DFT results

a-InGaZnO (In:Ga:Zn = 3:2:1), Ga atom (bonded to 5 O; to 6 O without the defect; 2.39 Å from the defect) at an O vacancy with one H 2.3 Å away (charge -1; as H on metal; the missing O was bonded to 2 In and 2 Ga; the metals nearest to the vacant site are In at 1.8 Å, Ga at 2.2 Å, In at 2.4 Å, Ga at 2.4 Å and In at 2.8 Å) by LAK on r2SCAN geometries (remark: such values missed their lab check; a learned potential made the glass; metals trap two of the electrons, and in HSE06 such forms are almost never as stable as charge +1) -> ⁷¹Ga quadrupolar coupling constant C_Q -7.1 MHz
amorphous In-Ga-Zn oxide (In:Ga:Zn = 1:1:4), Ga atom (bonded to 4 O; 3.73 Å from the defect) at an O vacancy (charge +2; the missing O was bonded to 1 In and 2 Zn; nearest metals Zn at 1.9 Å, Zn at 2.2 Å, Zn at 2.6 Å, In at 3.0 Å and In at 3.4 Å) by HSE06 on r2SCAN geometries (remark: such values missed their lab check; a learned potential made the glass) -> ⁷¹Ga quadrupolar coupling constant C_Q 15.7 MHz